Computed values

Q: What does transition-state theory on rev-vdW-DF2//r2SCAN+rVV10 give for the reaction SiH2Cl2(g) → SiHCl2* + H* (dissociative adsorption) at two bonded surface atoms (bare Ge and bare Ge) on otherwise H-covered Ge(110) (1.36 nm² cell) (remark: r2SCAN+rVV10 missed its lab check on barriers)?
A: The log10 of the rate of crossing the barrier in s⁻¹ (from the gas at 1 Torr, per free site, 300 °C) is -4.1, the log10 of the rate of crossing the barrier in s⁻¹ (from the gas at 1 Torr, per free site, 400 °C) is -3.4, the log10 of the rate of crossing the barrier in s⁻¹ (from the gas at 1 Torr, per free site, 500 °C) is -2.8, the log10 of the rate constant of crossing the barrier in s⁻¹ (from the adsorbed state, 300 °C) is 4.0, the log10 of the rate constant of crossing the barrier in s⁻¹ (from the adsorbed state, 400 °C) is 5.1 and the log10 of the rate constant of crossing the barrier in s⁻¹ (from the adsorbed state, 500 °C) is 6.0.

Q: What does transition-state theory on rev-vdW-DF2//r2SCAN+rVV10 give for the reaction GaCl3(g) + H* → GaCl2* + HCl(g) (exchange with a surface group; the two bonds swap partners) at a surface Si atom on Si(110):H (1.25 nm² cell) (remark: not checked against measurements; a higher saddle may lie on the way; other bonds change too)?
A: The log10 of the rate of crossing the barrier in s⁻¹ (from the gas at 1 Torr, per free site, 400 °C) is -4.3, the log10 of the rate of crossing the barrier in s⁻¹ (from the gas at 1 Torr, per free site, 600 °C) is -2.8, the log10 of the rate of crossing the barrier in s⁻¹ (from the gas at 1 Torr, per free site, 800 °C) is -1.8, the log10 of the rate of crossing the barrier in s⁻¹ (from the gas at 1 Torr, per free site, 1000 °C) is -1.0, the log10 of the rate constant of crossing the barrier in s⁻¹ (from the adsorbed state, 400 °C) is 3.3 and the log10 of the rate constant of crossing the barrier in s⁻¹ (from the adsorbed state, 600 °C) is 5.6.

Q: What does transition-state theory on RPBE//r2SCAN+rVV10 give for the etch step (*O)3SiCl + Cl2(g) → (*O)2SiCl2 + *OCl (Cl2 breaking the Si-O back bond) on amorphous SiO$_2$ with a surface OH density of 4.1 nm⁻² (at the Si that starts bonded to O at 1.61, O at 1.63, O at 1.64 and Cl at 2.01 Å, whose 1.64 Å bond breaks, 1.45 nm² cell) (remark: r2SCAN+rVV10 missed its lab check on barriers; a lower path may exist; one patch of a glass that a learned potential made; one site of one small amorphous model; the surface is metastable, as it has a lower form)?
A: The log10 of the rate of crossing the barrier in s⁻¹ (from the gas at 1 Torr, per free site, 25 °C) is -45.3, the log10 of the rate of crossing the barrier in s⁻¹ (from the gas at 1 Torr, per free site, 250 °C) is -24.8 and the log10 of the rate of crossing the barrier in s⁻¹ (from the gas at 1 Torr, per free site, 600 °C) is -13.7.

Q: What does transition-state theory on RPBE//r2SCAN+rVV10 give for the etch step CF4(g) → CF3 (on 1 Cu) + F (on 3 Cu) (CF4 breaking its C-F bond) on clean Cu(111) surface (0.88 nm² cell) (remark: not checked against measurements)?
A: The log10 of the rate of crossing the barrier in s⁻¹ (from the gas at 1 Torr, per free site, 25 °C) is -32.1, the log10 of the rate of crossing the barrier in s⁻¹ (from the gas at 1 Torr, per free site, 250 °C) is -16.4 and the log10 of the rate of crossing the barrier in s⁻¹ (from the gas at 1 Torr, per free site, 600 °C) is -7.9.

Task: estimate the transition-state theory on rev-vdW-DF2//r2SCAN+rVV10 result for the reaction N-AlMe2* + NH3 → N-AlMe(NH2)* + CH4 (co-reactant's ligand exchange; following N-H* + AlMe3 → N-AlMe2* + CH4; the grafted Al is bonded to one N and one NH2 of the surface) on AlN(10-10), with one NH2 on each top Al and one H on each top N (0.93 nm² cell) (remark: r2SCAN+rVV10 missed its lab check on barriers; a higher saddle may lie on the way).
Answer: log10 of the rate of crossing the barrier in s⁻¹ (from the gas at 1 Torr, per free site, 100 °C) -12.4, log10 of the rate of crossing the barrier in s⁻¹ (from the gas at 1 Torr, per free site, 200 °C) -9.1, log10 of the rate of crossing the barrier in s⁻¹ (from the gas at 1 Torr, per free site, 300 °C) -7.0, log10 of the rate of crossing the barrier in s⁻¹ (from the gas at 1 Torr, per free site, 400 °C) -5.4, log10 of the rate constant of crossing the barrier in s⁻¹ (from the adsorbed state, 100 °C) -6.3 and log10 of the rate constant of crossing the barrier in s⁻¹ (from the adsorbed state, 200 °C) -2.3

Q: What does transition-state theory on HSE06-D3(BJ)//r2SCAN+rVV10 with a ωB97M-V cluster correction give for the reaction SiHCl3(g) → SiHCl2* + Cl* (dissociative adsorption) at the two atoms of one dimer (bare Si and bare Si) on otherwise H-covered Si0.25Ge0.75(001)-2×1 (2.51 nm² cell) (remark: r2SCAN+rVV10 missed its lab check on barriers; one random arrangement of the alloy)?
A: The log10 of the rate of crossing the barrier in s⁻¹ (from the gas at 1 Torr, per free site, 300 °C) is 2.8, the log10 of the rate of crossing the barrier in s⁻¹ (from the gas at 1 Torr, per free site, 400 °C) is 2.6, the log10 of the rate of crossing the barrier in s⁻¹ (from the gas at 1 Torr, per free site, 500 °C) is 2.4, the log10 of the rate constant of crossing the barrier in s⁻¹ (from the adsorbed state, 300 °C) is 9.7, the log10 of the rate constant of crossing the barrier in s⁻¹ (from the adsorbed state, 400 °C) is 10.0 and the log10 of the rate constant of crossing the barrier in s⁻¹ (from the adsorbed state, 500 °C) is 10.3.

Q: What does transition-state theory on RPBE//r2SCAN+rVV10 give for the etch step CF4(g) → CF3 (on 1 Ga and 1 N) + F (on 1 Ga) (CF4 breaking its C-F bond) on clean GaN(10-10) surface (0.99 nm² cell) (remark: not checked against measurements)?
A: The log10 of the rate of crossing the barrier in s⁻¹ (from the gas at 1 Torr, per free site, 25 °C) is -31.5, the log10 of the rate of crossing the barrier in s⁻¹ (from the gas at 1 Torr, per free site, 250 °C) is -16.9 and the log10 of the rate of crossing the barrier in s⁻¹ (from the gas at 1 Torr, per free site, 600 °C) is -8.9.

Task: estimate the transition-state theory on HSE06-D3(BJ)//r2SCAN+rVV10 result for the etch step (*Ge)2(*GeCl)SiCl + HCl(g) → (*Ge)2SiCl2 + *GeHCl (HCl breaking the Si-Ge dimer bond) on Si0.5Ge0.5(100)-(2×1), with one Cl on each dimer atom (at the Si that starts bonded to Cl at 2.04, Ge at 2.38, Ge at 2.39 and Ge at 2.46 Å, whose 2.46 Å bond breaks, 1.22 nm² cell) (remark: r2SCAN+rVV10 missed its lab check on barriers; one random arrangement of the alloy).
Answer: log10 of the rate of crossing the barrier in s⁻¹ (from the gas at 1 Torr, per free site, 25 °C) -23.6, log10 of the rate of crossing the barrier in s⁻¹ (from the gas at 1 Torr, per free site, 250 °C) -12.2, log10 of the rate of crossing the barrier in s⁻¹ (from the gas at 1 Torr, per free site, 600 °C) -6.0, log10 of the rate constant of crossing the barrier in s⁻¹ (from the adsorbed state, 25 °C) -17.3 and log10 of the rate constant of crossing the barrier in s⁻¹ (from the adsorbed state, 250 °C) -4.9

Q: What does transition-state theory on r2SCAN+rVV10 give for the reaction O-MoF5* + H2O → O-MoF4(OH)* + HF (co-reactant's ligand exchange; following O-H* + MoF6 → O-MoF5* + HF; the grafted Mo is bonded to two O of the surface) on hydroxylated monoclinic HfO$_2$(-111) with 2.3×10¹⁴ cm⁻² terminal and 2.3×10¹⁴ cm⁻² bridging OH groups (1.31 nm² cell) (remark: this method missed its lab check on barriers; a higher saddle may lie on the way; the barrier may be largely the molecule's release from another site; the reference surface relaxed to a lower form)?
A: The log10 of the rate of crossing the barrier in s⁻¹ (from the gas at 1 Torr, per free site, 400 °C) is -2.1, the log10 of the rate constant of crossing the barrier in s⁻¹ (from the adsorbed state, 100 °C) is -12.7, the log10 of the rate constant of crossing the barrier in s⁻¹ (from the adsorbed state, 200 °C) is -7.3, the log10 of the rate constant of crossing the barrier in s⁻¹ (from the adsorbed state, 300 °C) is -3.8 and the log10 of the rate constant of crossing the barrier in s⁻¹ (from the adsorbed state, 400 °C) is -1.3.

Q: What does transition-state theory on rev-vdW-DF2//r2SCAN+rVV10 give for the reaction O-Ti(NMe2)3* + H2O → O-Ti(NMe2)2(OH)* + HNMe2 (co-reactant's ligand exchange; following O-H* + Ti(NMe2)4 → O-Ti(NMe2)3* + HNMe2; the grafted Ti is bonded to two O of the surface) on amorphous InGaZnO$_4$ with 6.9 OH/nm² (1.16 nm² cell) (remark: r2SCAN+rVV10 missed its lab check on barriers; a higher saddle may lie on the way; one patch of a glass that a learned potential made; the products lie above the transition state)?
A: The log10 of the rate of crossing the barrier in s⁻¹ (from the gas at 1 Torr, per free site, 200 °C) is 3.2, the log10 of the rate of crossing the barrier in s⁻¹ (from the gas at 1 Torr, per free site, 300 °C) is 2.9, the log10 of the rate of crossing the barrier in s⁻¹ (from the gas at 1 Torr, per free site, 400 °C) is 2.7, the log10 of the rate constant of crossing the barrier in s⁻¹ (from the adsorbed state, 100 °C) is 2.9, the log10 of the rate constant of crossing the barrier in s⁻¹ (from the adsorbed state, 200 °C) is 4.9 and the log10 of the rate constant of crossing the barrier in s⁻¹ (from the adsorbed state, 300 °C) is 6.1.

Q: What does transition-state theory on rev-vdW-DF2//r2SCAN+rVV10 give for the reaction PH3(g) → PH2* + H* (dissociative adsorption; PH2 goes to the Ga atom and H to the As atom) at two bonded surface atoms (bare Ga and bare As) on clean Al0.5Ga0.5As(110) (1.36 nm² cell) (remark: r2SCAN+rVV10 missed its lab check on barriers; one random arrangement of the alloy)?
A: The log10 of the rate of crossing the barrier in s⁻¹ (from the gas at 1 Torr, per free site, 400 °C) is -2.8, the log10 of the rate of crossing the barrier in s⁻¹ (from the gas at 1 Torr, per free site, 550 °C) is -1.8, the log10 of the rate of crossing the barrier in s⁻¹ (from the gas at 1 Torr, per free site, 700 °C) is -1.0, the log10 of the rate constant of crossing the barrier in s⁻¹ (from the adsorbed state, 400 °C) is 2.9, the log10 of the rate constant of crossing the barrier in s⁻¹ (from the adsorbed state, 550 °C) is 4.6 and the log10 of the rate constant of crossing the barrier in s⁻¹ (from the adsorbed state, 700 °C) is 5.8.

Q: What does transition-state theory on r2SCAN+rVV10 give for the reaction Al(CH3)3(g) + H* → Al(CH3)2* + CH4(g) (exchange with a surface group; the molecule's C atom bonds to the surface group's H atom, and the rest of the molecule stays on the surface) at a surface P atom on H-covered In$_{0.5}$Ga$_{0.5}$P(001), 2×2 reconstructed (one H on each dimer, 1.28 nm² cell) (remark: not checked against measurements; one random arrangement of the alloy)?
A: The log10 of the rate of crossing the barrier in s⁻¹ (from the gas at 1 Torr, per free site, 400 °C) is 2.5, the log10 of the rate of crossing the barrier in s⁻¹ (from the gas at 1 Torr, per free site, 550 °C) is 2.2, the log10 of the rate of crossing the barrier in s⁻¹ (from the gas at 1 Torr, per free site, 700 °C) is 2.0, the log10 of the rate constant of crossing the barrier in s⁻¹ (from the adsorbed state, 400 °C) is 7.2, the log10 of the rate constant of crossing the barrier in s⁻¹ (from the adsorbed state, 550 °C) is 8.3 and the log10 of the rate constant of crossing the barrier in s⁻¹ (from the adsorbed state, 700 °C) is 9.1.

Task: estimate the transition-state theory on RPBE//r2SCAN+rVV10 result for the ligand transfer F* + BCl3 → Cl* + BFCl2, which hands Cl to a top Hf atom (originally bonded to 6 F) on amorphous HfF$_4$ (1.39 nm² cell) (remark: r2SCAN+rVV10 missed its lab check on barriers; a lower path may exist; much of the barrier may be the way back from a partly reacted state; one site of one small amorphous model; this method's largest rise lies between other states).
Answer: log10 of the rate of crossing the barrier in s⁻¹ (from the gas at 1 Torr, per free site, 150 °C) -7.8, log10 of the rate of crossing the barrier in s⁻¹ (from the gas at 1 Torr, per free site, 250 °C) -6.2 and log10 of the rate of crossing the barrier in s⁻¹ (from the gas at 1 Torr, per free site, 350 °C) -5.0

Q: What does transition-state theory on RPBE//r2SCAN+rVV10 give for the reaction S-H* + MoO2Cl2 → S-MoO2Cl* + HCl (first ligand exchange) on zinc-blende ZnS(110), with one H2S for each top Zn, a third of them split into SH and H (1.22 nm² cell) (remark: r2SCAN+rVV10 missed its lab check on barriers; the reference surface relaxed to a lower form)?
A: The log10 of the rate of crossing the barrier in s⁻¹ (from the gas at 1 Torr, per free site, 100 °C) is -12.1, the log10 of the rate of crossing the barrier in s⁻¹ (from the gas at 1 Torr, per free site, 200 °C) is -9.4, the log10 of the rate of crossing the barrier in s⁻¹ (from the gas at 1 Torr, per free site, 300 °C) is -7.7 and the log10 of the rate of crossing the barrier in s⁻¹ (from the gas at 1 Torr, per free site, 400 °C) is -6.4.

Task: estimate the transition-state theory on r2SCAN+rVV10 result for the etch step (*N)3Si(NH2) + HF(g) → (*N)2SiF(NH2) + *NH (HF breaking the Si-N back bond, with a neighbouring group of the surface as the proton's relay) on β-phase Si$_3$N$_4$ (10-10) surface functionalized with NH$_2$ at 4.5 groups/nm² and NH at 4.5 groups/nm² (1.32 nm² cell) (remark: this method missed its lab check on barriers).
Answer: log10 of the rate of crossing the barrier in s⁻¹ (from the gas at 1 Torr, per free site, 250 °C) -6.9, log10 of the rate of crossing the barrier in s⁻¹ (from the gas at 1 Torr, per free site, 600 °C) -3.0, log10 of the rate constant of crossing the barrier in s⁻¹ (from the adsorbed state, 25 °C) -19.2, log10 of the rate constant of crossing the barrier in s⁻¹ (from the adsorbed state, 250 °C) -5.4 and log10 of the rate constant of crossing the barrier in s⁻¹ (from the adsorbed state, 600 °C) 1.9

Q: What does transition-state theory on RPBE//r2SCAN+rVV10 give for the reaction Ga(CH3)3(g) → Ga(CH3)2* + CH3* (dissociative adsorption) at two atoms of one trimer (bare As and bare As) on GaAs(111)B-2×2 free of foreign adsorbates (1.66 nm² cell) (remark: r2SCAN+rVV10 missed its lab check on barriers)?
A: The log10 of the rate of crossing the barrier in s⁻¹ (from the gas at 1 Torr, per free site, 400 °C) is -11.5, the log10 of the rate of crossing the barrier in s⁻¹ (from the gas at 1 Torr, per free site, 550 °C) is -9.3 and the log10 of the rate of crossing the barrier in s⁻¹ (from the gas at 1 Torr, per free site, 700 °C) is -7.7.

Task: estimate the transition-state theory on ωB97M-V//r2SCAN+rVV10 result for the reaction OH* + EtSH → SEt* + H2O (surface group's replacement) on (010)-oriented β-Ga$_2$O$_3$ with a hydroxylated surface, 5.8 terminal and 5.8 bridge-bonded OH per nm² (1.37 nm² cell) (remark: not checked against measurements; the products lie above the transition state).
Answer: log10 of the rate of crossing the barrier in s⁻¹ (from the gas at 1 Torr, per free site, 100 °C) 3.3, log10 of the rate of crossing the barrier in s⁻¹ (from the gas at 1 Torr, per free site, 200 °C) 2.7, log10 of the rate of crossing the barrier in s⁻¹ (from the gas at 1 Torr, per free site, 300 °C) 2.3, log10 of the rate of crossing the barrier in s⁻¹ (from the gas at 1 Torr, per free site, 400 °C) 2.1, log10 of the rate constant of crossing the barrier in s⁻¹ (from the adsorbed state, 100 °C) 6.9 and log10 of the rate constant of crossing the barrier in s⁻¹ (from the adsorbed state, 200 °C) 8.2

Q: What does transition-state theory on r2SCAN+rVV10 give for the ligand transfer F* + HCl → Cl* + HF, which hands Cl to a top Zr atom (originally bonded to 6 F) on β-ZrF4(-111) (1.80 nm² cell) (remark: this method missed its lab check on barriers; the products lie above the transition state)?
A: The log10 of the rate of crossing the barrier in s⁻¹ (from the gas at 1 Torr, per free site, 150 °C) is 1.0, the log10 of the rate of crossing the barrier in s⁻¹ (from the gas at 1 Torr, per free site, 250 °C) is 1.2, the log10 of the rate of crossing the barrier in s⁻¹ (from the gas at 1 Torr, per free site, 350 °C) is 1.4, the log10 of the rate constant of crossing the barrier in s⁻¹ (from the adsorbed state, 150 °C) is 6.0, the log10 of the rate constant of crossing the barrier in s⁻¹ (from the adsorbed state, 250 °C) is 7.1 and the log10 of the rate constant of crossing the barrier in s⁻¹ (from the adsorbed state, 350 °C) is 7.8.

Task: estimate the transition-state theory on rev-vdW-DF2//r2SCAN+rVV10 result for the etch step CH3Cl(g) → CH3 (on 1 O) + Cl (on 1 Zr) (CH3Cl breaking its C-Cl bond) on adsorbate-free m-ZrO$_2$(-111) (1.33 nm² cell) (remark: not checked against measurements).
Answer: log10 of the rate of crossing the barrier in s⁻¹ (from the gas at 1 Torr, per free site, 25 °C) -11.3, log10 of the rate of crossing the barrier in s⁻¹ (from the gas at 1 Torr, per free site, 250 °C) -5.7, log10 of the rate of crossing the barrier in s⁻¹ (from the gas at 1 Torr, per free site, 600 °C) -2.5, log10 of the rate constant of crossing the barrier in s⁻¹ (from the adsorbed state, 25 °C) -10.2, log10 of the rate constant of crossing the barrier in s⁻¹ (from the adsorbed state, 250 °C) -0.4 and log10 of the rate constant of crossing the barrier in s⁻¹ (from the adsorbed state, 600 °C) 4.9

Q: What does transition-state theory on HSE06-D3(BJ)//r2SCAN+rVV10 give for the reaction PH3(g) → PH2* + H* (dissociative adsorption; PH2 goes to the Si atom and H to the Sn atom) at the two atoms of one dimer (bare Si and bare Sn) on 2×1 reconstruction of the clean Si(001) surface (2.36 nm² cell) (remark: r2SCAN+rVV10 missed its lab check on barriers)?
A: The log10 of the rate of crossing the barrier in s⁻¹ (from the gas at 1 Torr, per free site, 600 °C) is 3.5, the log10 of the rate of crossing the barrier in s⁻¹ (from the gas at 1 Torr, per free site, 800 °C) is 3.4, the log10 of the rate of crossing the barrier in s⁻¹ (from the gas at 1 Torr, per free site, 1000 °C) is 3.3, the log10 of the rate constant of crossing the barrier in s⁻¹ (from the adsorbed state, 400 °C) is 3.7, the log10 of the rate constant of crossing the barrier in s⁻¹ (from the adsorbed state, 600 °C) is 5.7 and the log10 of the rate constant of crossing the barrier in s⁻¹ (from the adsorbed state, 800 °C) is 7.0.

Task: estimate the transition-state theory on r2SCAN+rVV10 result for the reaction Si2H6(g) → Si2H5* + H* (dissociative adsorption; Si2H5 goes to the Ge atom and H to the Sn atom) at the two atoms of one dimer (bare Ge and bare Sn) on H/Ge(001)-(2×1), H-covered everywhere but the reaction site (2.56 nm² cell) (remark: this method missed its lab check on barriers; a lower path may exist).
Answer: log10 of the rate of crossing the barrier in s⁻¹ (from the gas at 1 Torr, per free site, 300 °C) -1.0, log10 of the rate of crossing the barrier in s⁻¹ (from the gas at 1 Torr, per free site, 400 °C) -0.5, log10 of the rate of crossing the barrier in s⁻¹ (from the gas at 1 Torr, per free site, 500 °C) -0.1, log10 of the rate constant of crossing the barrier in s⁻¹ (from the adsorbed state, 300 °C) 6.0, log10 of the rate constant of crossing the barrier in s⁻¹ (from the adsorbed state, 400 °C) 7.0 and log10 of the rate constant of crossing the barrier in s⁻¹ (from the adsorbed state, 500 °C) 7.7

Q: What does transition-state theory on RPBE//r2SCAN+rVV10 give for the reaction GeH4(g) → GeH3* + H* (dissociative adsorption) at the two atoms of one dimer (bare Ge and bare Ge) on clean, fully strained Ge$_{0.875}$Sn$_{0.125}$(001)-2×1, lattice-matched in plane to Ge (strain −1.9%) (2.56 nm² cell) (remark: r2SCAN+rVV10 missed its lab check on barriers; one random arrangement of the alloy)?
A: The log10 of the rate of crossing the barrier in s⁻¹ (from the gas at 1 Torr, per free site, 300 °C) is -4.1, the log10 of the rate of crossing the barrier in s⁻¹ (from the gas at 1 Torr, per free site, 400 °C) is -3.0 and the log10 of the rate of crossing the barrier in s⁻¹ (from the gas at 1 Torr, per free site, 500 °C) is -2.2.